Computed values

Calculations on CH2CNH adsorbate on TaSi2(10-12), Si-terminated with rev-vdW-DF2 yield an intra-adsorbate C–N bond length of 1.46 angstrom and an intra-adsorbate N–H bond length of 1.03 angstrom.
Calculations on Ti(N(CH3)2) adsorbed on Si/Ti-terminated C54-TiSi2(131) (axes a < b < c) with rev-vdW-DF2 yield an intra-adsorbate C–N bond length of 1.47 angstrom.